Computed values

At the RPBE on r2SCAN geometries level, the As primary knock-on atom (PKA) in AlAs [F4̄3m, No. 216] (single 17.2 eV recoil along [0.17 -1 0.01] in a 144-atom cell at 0 K, 4-fold Al coordination, launched 48° from the vector to a bonded neighbour, initial line of flight passing 1.6 Å from the Al atom 4.4 Å ahead) (remark: not checked against measurements) shows an excess potential energy ΔE_pot over the pristine lattice at the trajectory's highest-energy snapshot of 12.07 eV.